Computed values

According to PBE, rhombohedral scandium aluminate (R3, no. 146) (R3 configuration, 50% heteroatomic pairs) (remark: doubtful) has an electron effective mass of 3.71 electron masses.